When Ce substituting for Si in β-silicon nitride is calculated with r2SCAN meta-GGA, the distance of the Ce atom from the lattice site, charge -2 is 2.31 Å.